Computed values

A (101)-oriented surface of Nb2Pd in #140 (6.0 Å thick film) was studied in DFT-r2SCAN, where its mean nearest-neighbour (NN) spacing equals 2.587 Å, its slab thickness d between the centres of the outermost atoms equals 4.485 Å and its minimum atomic pair distance r_min equals 2.556 Å.

Within DFT-r2SCAN, a (110)-oriented surface of Fe4Pt in #87 (4.6 Å thick film) is found to have a mean nearest-neighbour (NN) spacing of 2.428 Å, a slab thickness d between the centres of the outermost atoms of 3.731 Å and a minimum atomic pair distance r_min of 2.392 Å.